{"formula": "Zr2Ti3Ge4", "sg": "P21/c", "case": "(010) surface, 6.9 Å film", "xc": "DFT (r2SCAN)", "N(E) within ~0.2 eV of E_F [states/eV per atom]": 0.833}
{"formula": "Cd₂Zn₂Te₃S", "sg": "No. 8", "xc": "PET-MAD-S 1.6+D3(BJ) (machine-learned potential)", "formation energy from the elements [eV atom⁻¹]": -0.59}
{"formula": "Ba3Cu2Si4", "sg": "C2/m", "case": "(001) surface, 8.7 Å film", "xc": "HISS+SOC", "remark": "doubtful: it includes the strain energy of another functional's geometry", "surface energy [J/m²]": 1.00}
{"formula": "Hf2Zr3Rh3", "sg": "Immm", "case": "(100) surface, 8.5 Å film", "xc": "DFT (r2SCAN)", "N(E) within ~0.2 eV of E_F [states/eV per atom]": 0.739}
{"formula": "2H-BaNiO₃", "case": "chromium substituting for nickel, substituted fraction x = 1/6", "xc": "PBEsol+SOC", "net spin magnetic moment per cell [μB]": 2, "highest spin moment of any atom [μB]": 1.507, "largest magnitude of the atomic orbital moment μ_L [μB]": 0.012}
{"formula": "BaNi₃Ga₂", "sg": "No. 2", "case": "(100)-oriented surface, 8.2 Å thick film", "xc": "hybrid DFT (HSE06)", "work function Φ [eV]": 2.79}
{"formula": "NbAs₂", "sg": "No. 12", "case": "aluminum substituting for arsenic (8-fold site), substituted fraction x = 1/24", "xc": "PET-OMAD-S (machine-learned potential)", "ΔE_sub [eV]": 1.35}
{"formula": "Sc₂AsO", "sg": "No. 166", "case": "chlorine substituting for oxygen, doped with 25% chlorine", "xc": "hybrid DFT (HSE06)", "N(E) within ~0.4 eV of E_F [states/eV per atom]": 0.310}
{"formula": "Rb2P2MnS6", "sg": "P21/c", "xc": "hybrid DFT (HSE06)", "magnetic moment per atom [Bohr magnetons per atom]": 0.45}
{"formula": "Ca₂Au₃InAl₄", "sg": "No. 115", "case": "neutral interstitial nitrogen atom, 30 atoms per supercell", "xc": "hybrid DFT (HSE06)", "N(E) within ~0.4 eV of E_F [states/eV per atom]": 0.341}
{"formula": "Y5NiAu4", "sg": "P4/mmm", "case": "(110) surface, 9.9 Å film", "xc": "hybrid DFT (HSE06)", "work function Φ [eV]": 3.28}
{"formula": "CaIrP", "sg": "No. 198", "xc": "hybrid DFT (HSE06)", "calculated band gap [eV]": 0.00}
{"formula": "famatinite-type Cu₃AsSe₄", "case": "chromium substituting for arsenic, substituted fraction x = 1/4", "xc": "DFT (r2SCAN)", "ΔE_sub [eV]": -1.11}
{"formula": "MgGa₂", "sg": "No. 139", "case": "zinc substituting for magnesium, substituted fraction x = 1/9", "xc": "DFT (r2SCAN)", "N(E) within ~0.4 eV of E_F [states/eV per atom]": 0.361}
{"formula": "Sb₆S₃Se₂Te₄", "sg": "No. 8", "case": "two-dimensional (2D) nanosheet, 1L", "xc": "HSE06+D3", "remark": "doubtful", "E_vac − E_CBM [eV]": 4.30}
{"formula": "SrCu₂As₂", "sg": "No. 129", "case": "(100)-oriented surface, 8.5 Å thick film", "xc": "DFT (r2SCAN)", "N(E) within ~0.2 eV of E_F [states/eV per atom]": 0.493}
{"formula": "Pb3SeTe2", "sg": "P4/nmm", "case": "(001) surface, 18.8 Å film", "xc": "hybrid DFT (HSE06)", "⟨d_NN⟩ [Å]": 3.017, "film thickness measured between the outermost atomic centers [Å]": 15.99, "shortest interatomic distance [Å]": 2.904}
{"formula": "Sb₂S₂Se", "sg": "No. 12", "case": "neutral antimony vacancy (3-fold site), 30-atom supercell, referenced to the pure elements", "xc": "rev-vdW-DF2", "remark": "doubtful: it includes the strain energy of another functional's geometry", "energy of formation [eV]": 2.48}
{"formula": "KNO₂", "sg": "No. 14", "case": "(001)-oriented surface, 6.7 Å thick film", "xc": "MACE-MPA-0 (machine-learned potential)", "surface energy [J/m²]": 0.14}
{"formula": "InSbTe₂", "sg": "No. 160", "xc": "DFT (r2SCAN)", "remark": "without LO-TO splitting", "maximum zone-center phonon frequency (no LO-TO splitting) [1/cm]": 149}
{"formula": "gamma-TiAl", "case": "germanium substituting for aluminum, substituted fraction x = 1/16", "xc": "TM", "N(E) within ~0.4 eV of E_F [states/eV per atom]": 0.850}
{"formula": "RbSbO₂", "sg": "No. 15", "case": "(001)-oriented surface, 7.0 Å thick film", "xc": "BEEF-vdW", "E_vac − E_CBM [eV]": 2.06}
{"formula": "Zr₂Co₂Li", "sg": "No. 71", "xc": "DFT (PBEsol)", "volume [Å³/atom]": 15.1}
{"formula": "Ag6Cu", "sg": "R-3", "xc": "MGGAC", "N(E) within ~0.4 eV of E_F [states/eV per atom]": 0.263}